NiCr₂O₄ (Fd3̄m, cubic), uniaxial ε_[001] = -2.25%, ε_⊥ = 0 / rigid-ion Morse (force field) / energy relative to the unstrained cell 4.425 meV/atom / uniaxial stress, positive in tension -5.998 GPa
MoSi2C3 (Imm2), -0.75% uniaxial strain along [100] / DFT-LDA / density of states within about 0.2 eV of the Fermi level 0.446 states/eV per atom
IrSi₂ (Fm3̄m, cubic), under uniaxial strain of +2.4% in the [001] direction / GGA-PBEsol / density of states within about 0.2 eV of the Fermi level 0.339 states/eV per atom / mean Fermi velocity 8.054 10⁵ m/s / energy relative to the unstrained cell 0.521 meV/atom / uniaxial stress, positive in tension 0.796 GPa
Na3As (P63/mmc) / GGA-PBEsol / shear modulus (Hill average) 13.89 GPa / Young's modulus (Hill average) 34.79 GPa / elastic constant C11 46.33 GPa / elastic constant C12 19.39 GPa / elastic constant C13 5.88 GPa / elastic constant C33 56.19 GPa
ordered Ga₀.₅Al₀.₅ (R3̄m, rhombohedral), (0001) plane strained biaxially by -2% / PET-OMAD-S (machine-learned potential) / energy relative to the unstrained cell 3.369 meV/atom / mean in-plane stress, positive in tension -1.656 GPa
ScBiO₂Te (I4mm, tetragonal) / GGA-PBEsol / hole mass (harmonic mean over directions) 0.303 m_e
Ge₃SSe₂ (Immm, orthorhombic) / GGA-PBE / formation energy -0.21 eV/atom
Pd₂Ni₃ (C2/m, monoclinic), FM state / GGA-PBE / formation energy 0.04 eV/atom
Sr₂HfMnO₆ (P4/mmm, tetragonal) / GGA-PBEsol (remark: not the ground state) / volume 12.4 Å³/atom
NbMo₂ (P3̄m1, trigonal) / PBEsol+SOC / density of states within about 0.2 eV of the Fermi level 0.545 states/eV per atom
B₄P₂AsSb (Pmm2, orthorhombic) / r²SCAN (remark: without LO-TO splitting) / highest zone-center phonon 741 cm-1
Na4SiCO6 (C2), at 8 GPa / HSEsol / theoretical band gap 5.07 eV